Calculated properties

formula; symmetry; case; theory; result
cubic Mo (molybdenum); #229; foreign W atom on the (110) crystal face, (5 4 1̄) vicinal slab, no reconstruction, steps ∥ [11̄1], terraces 11.5 Å across, 1 step-bound W adatom/8.1 Å of step; RPBE on rescaled PBEsol geometries; μ(W) 0.0 μ_B
cubic Cu (copper); #225; foreign W atom on the (111) crystal face, (332) vicinal, no reconstruction, step B (close-packed, triangular microfacet), 11.7 Å terraces, W_ad on the terrace, 1 W/7.6 Å of step; GGA-PBEsol; μ(W) 2.3 μ_B
Hf; P63/mmc; W on Hf's site; r²SCAN; "μ(W) 0.0 μ_B; relaxation volume ΔV_rel -7.7 Å³; shortest tungsten-hafnium distance 2.93 Å"